Computed values

At the r2SCAN+rVV10 level, hexagonal YCu5(10-10)/orthorhombic bismuth vanadate (001) shows a shortest film–substrate distance of 1.94 Å and an interface dipole (ID) of -1.67 eV.

According to r2SCAN+rVV10, tetragonal dimolybdenum nitride (001)/trigonal magnesium antimonide (10-11) has a shortest film–substrate distance of 2.11 Å and an interface dipole (ID) of 0.40 eV.

According to r2SCAN+rVV10, cubic tantalum(110)/tetragonal tin dioxide (100) has a shortest film–substrate distance of 1.96 Å and an interface dipole (ID) of -0.90 eV.

At the r2SCAN+rVV10 level, cubic cobalt(111)/trigonal GST(0001) shows a shortest film–substrate distance of 2.63 Å and an interface dipole (ID) of 0.97 eV.

At the r2SCAN+rVV10 level, tetragonal Hf3Ge(110)/rhombohedral neodymium aluminate (10-14) shows a shortest film–substrate distance of 2.05 Å and an interface dipole (ID) of 0.36 eV.

According to r2SCAN+rVV10, hexagonal Ta5N6(10-10)/tetragonal CuBS2(101) has a shortest film–substrate distance of 1.99 Å and an interface dipole (ID) of -0.29 eV.

At the r2SCAN+rVV10 level, tetragonal diplatinum silicide (100)/tetragonal lead titanate (100) shows a shortest film–substrate distance of 1.72 Å and an interface dipole (ID) of 0.79 eV.

According to r2SCAN+rVV10, hexagonal titanium(0001)/monoclinic Ga4GeO8(20-1) has a shortest film–substrate distance of 2.00 Å and an interface dipole (ID) of -1.63 eV.

According to r2SCAN+rVV10, cubic ruthenium aluminide (111)/trigonal zirconium disulfide (0001) has a shortest film–substrate distance of 2.16 Å and an interface dipole (ID) of -0.69 eV.

According to r2SCAN+rVV10, cubic iridium(110)/monoclinic ScAl3N4(010) [wurtzite (11-20)] has a shortest film–substrate distance of 1.99 Å and an interface dipole (ID) of 1.37 eV.

At the r2SCAN+rVV10 level, Im-3m Fe(110) on F-43m CdS(110) shows a shortest film–substrate distance of 2.32 Å and an interface dipole (ID) of 0.40 eV.

According to r2SCAN+rVV10, cubic silicon(111)/hexagonal BaTiSi3O9(0001) has a shortest film–substrate distance of 1.65 Å.

According to r2SCAN+rVV10, orthorhombic tantalum iridium telluride (001)/cubic potassium fluoride (100) has a shortest film–substrate distance of 3.21 Å and an interface dipole (ID) of 0.30 eV.

At the r2SCAN+rVV10 level, Pnma PtSi(100) on P21/c NdS2(100) shows a shortest film–substrate distance of 2.20 Å and an interface dipole (ID) of 0.16 eV.

According to r2SCAN+rVV10, P6/mmm TaB2(10-12) on Ima2 Ba2In2O5(100) has a shortest film–substrate distance of 1.87 Å and an interface dipole (ID) of 0.75 eV.

At the r2SCAN+rVV10 level, hexagonal tantalum diboride (0001)/monoclinic lanthanum tantalate (100) shows a shortest film–substrate distance of 2.05 Å and an interface dipole (ID) of 2.59 eV.